Calculated properties

HSE06 gives the (100) Mg4Te3S surface (space group Pmn21, orthorhombic) (outermost layer Mg, subsurface 2 Te, from the bulk band edges) an E_vac − E_CBM of 3.2 eV.
r2SCAN+U predicts that the (110) face of LaNiO2(O2) (space group P-1, triclinic) (outermost layer O, subsurface O and LaNi, from the bulk band edges) has an E_vac − E_CBM of 4.3 eV.